Calculated properties

When Mg substituting for In near the a-Al₂O₃/a-In₃GaZn₂O₈ interface (2.4 Å into the amorphous In3GaZn2O8 from interface 1) is calculated with r²SCAN (remark: one site in one model; a metastable level in HSE06; the glass itself may hold the carrier; includes a wider rearrangement of the stack; the same calculation in HSE06 missed its lab check), the thermodynamic charge-state transition energy (+1/0) measured from the valence band top of amorphous In₃GaZn₂O₈ is 0.44 eV.

We ran r²SCAN on H at an interstitial site in amorphous Ga-Zn oxide (Ga:Zn = 1:2 at. ratio) (charge -1, as a hydroxyl whose O is bonded to Ga at 1.85 Å, Zn at 2.00 Å, with the next O 1.86 Å from H) (remark: a learned potential made the glass; this method's wavenumbers just missed their lab check) and found that its harmonic wavenumber of the O–H stretching mode is 3406 cm-1, its bond length d(O-H) is 0.981 Å and its net atomic charge of H from Bader analysis is 0.60 e.

We ran scalar-relativistic MP2 on the isolated neutral Al–Co diatomic system (lowest electronic state found, head-on collision, by centre-of-mass energy) (remark: not checked against measurements; far from CCSD(T), as second order isn't enough) and found that its internuclear separation at closest approach for E = 1 eV is 1.486 Å, its internuclear separation at closest approach for E = 3 eV is 1.423 Å and its internuclear separation at closest approach for E = 10 eV is 1.278 Å.

When interstitially incorporated Nb in amorphous Ta₃₆Si₁₄N₅₀ (relaxed from the largest voids, mean over sites) is calculated with RPBE on r²SCAN geometries (remark: not checked against measurements; a learned potential made the glass; the glass settled further at some sites), the heat of solution relative to bulk Nb is -0.02 eV.

We ran r²SCAN+rVV10//rev-vdW-DF2 on loss of one Cl atom from adsorbed SiBrCl to the surface, forming SiBr* and Cl*, on Si-terminated MoSi₂(112) in the tetragonal phase (remark: the same calculation in rev-vdW-DF2 missed its lab check) and found that its activation energy from the adsorbed reactant is 0.35 eV.

When the gas-phase dissociative electron attachment e⁻ + NiCp(allyl) → NiCp⁻ + allyl is calculated with r²SCAN-D4//ωB97X-D3(BJ) (remark: not checked against measurements; a ground state's spin is unsure), the thermochemical reaction threshold ΔE(0 K) is 2.60 eV.

When an O atom (bonded to 4 In; 3.68 Å from the defect) at an O vacancy holding one H (charge +1; as H on metal; the missing O was bonded to 3 In; nearest metals In at 2.2 Å, In at 2.2 Å, In at 2.3 Å, In at 3.8 Å and In at 3.8 Å) in amorphous In2O3 is calculated with LAK on r²SCAN geometries (remark: such values missed their lab check; a learned potential made the glass), the C_Q(¹⁷O) is -2.92 MHz.

When the reaction SiCl2(g) + H* → SiHCl2* (insertion in a surface bond) at a surface Si atom on hydrogen-covered silicon (111) surface (1.15 nm² cell) is calculated with transition-state theory on HSE06-D3(BJ)//r²SCAN+rVV10 (remark: not checked against measurements), the log10(rate/s⁻¹) per free site from the gas at 1 Torr, 400 °C is 2.0, the log10(rate/s⁻¹) per free site from the gas at 1 Torr, 600 °C is 1.9, the log10(rate/s⁻¹) per free site from the gas at 1 Torr, 800 °C is 1.9, the log10(rate/s⁻¹) per free site from the gas at 1 Torr, 1000 °C is 1.9, the base-10 logarithm of the rate constant (s⁻¹) at 400 °C, with the adsorbed state as the initial state is 8.9 and the base-10 logarithm of the rate constant (s⁻¹) at 600 °C, with the adsorbed state as the initial state is 9.6.

We ran B3LYP-D4/C-PCM on the second intermediate in the aqueous cleavage of the Si-O bond of Si(OH)F2-OSiH3 (a cluster model of SiO2) by two HF (3 further explicit waters, etchant at 1 mol/L, its parts already together, associative path; at this point: adduct) and found that its Si-O bond distance (bond to the leaving group) is 1.875 Å.

When a Hf atom (bonded to 6 O at 2.04 to 2.31 Å; 2.7 Å into the monoclinic HfO2(010) from the electrode's outer plane) in a stack of Mo(110)–monoclinic HfO₂(010)–Mo(110) junction with O added at an areal density of 5.6 nm⁻² is calculated with PBEsol ΔSCF on r²SCAN geometries (remark: atoms' shifts narrowly missed their lab check; one small model of the interface; a final state screened by an electron from the metal, up to 1 eV under the poorly screened one; the oxide's binding energies are probably too high), the Hf 4f chemical shift with respect to HfF₄ vapour (solid's binding energy from the Fermi level, vapour's from the vacuum level) is -8.99 eV.

We ran PBE0-D3(BJ)//ωB97X-D3(BJ) on the gas-phase insertion Pt(MeCp)(CH3)3 + SiH2 → Pt(SiH2CH3)(MeCp)(CH3)2 (remark: the same calculation in ωB97M-V missed its lab check on activation energies; a lower saddle may exist) and found that its ΔH‡(298 K) relative to separated reactants on the singlet surface is -18.0 kJ/mol.

When the initial uptake of HfI4 after the inhibitor pyridine (100 Pa; a layer with a one-molecule gap in each cell wherever it stays) on pristine Cu(111) compared to a-SiO₂ with a surface OH density of 4.1 per nm² (precursor at 10 Pa) is calculated with transition-state theory on rev-vdW-DF2//r²SCAN+rVV10 (no better than guessing on published processes) (remark: this method missed its lab check on sticking probabilities; first steps on ideal surfaces, not a film's selectivity; one patch of a glass that a learned potential made; the reference surface relaxed to a lower form; the slab has a lower form; this approach missed its lab check on selectivity; uptake on Cu(111) may be too low), the log10 of the ratio of the uptake rate on Cu(111) to that on SiO₂ at 150 °C is 0.0, the log10 of the ratio of the uptake rate on Cu(111) to that on SiO₂ at 250 °C is 0.0 and the log10 of the ratio of the uptake rate on Cu(111) to that on SiO₂ at 350 °C is -0.8.

When SiF3CH3 adsorbed on W(110) is calculated with rev-vdW-DF2, the r(C–H) within the adsorbate is 1.10 Å, the r(C–Si) within the adsorbate is 1.83 Å and the longest Si–F bond in the adsorbed species is 1.60 Å.

When a free-standing [100] nanowire (d = 1 nm) of Ir [Fm-3m] (21 atoms per repeat, 300 K, current along the wire) is calculated with r²SCAN (remark: not checked against measurements), the ballistic Landauer conductance at μ − E_F = -0.2 eV is 12.4 G₀, the ballistic Landauer conductance at μ − E_F = -0.1 eV is 12.3 G₀, the ballistic Landauer conductance at μ − E_F = +0.1 eV is 7.30 G₀ and the ballistic Landauer conductance at μ − E_F = +0.2 eV is 7.74 G₀.

When initially clean amorphous InGaZnO₄ with 3.4 O atoms per nm² each replaced by 2 F (1.16 nm² cell) is calculated with r²SCAN+rVV10 (remark: a rebuilt layer, which a real surface needn't reach; one patch of a glass that a learned potential made), the energy of the highest occupied electronic state in the slab's upper half, with the vacuum level at zero is -7.85 eV and the lowest unoccupied state in the upper half of the slab, referenced to the vacuum level is -6.01 eV.

We ran r²SCAN+rVV10 on tetragonal (P42/nmc) HfO2 with Ca on 3.12% of the cation sites and compensating vacancies on 1.56% of the O sites (clamped to the polar phase's (111) plane at -2% biaxial strain, in its own lowest orientation, one quasi-random Hf31CaO63 cell) (remark: the tetragonal cell is distorted, and is tetragonal only on average) and found that its Bader charge of Ca (average) is 1.58 e, its Bader charge of Hf (average) is 2.72 e and its Bader charge of O (average) is -1.37 e.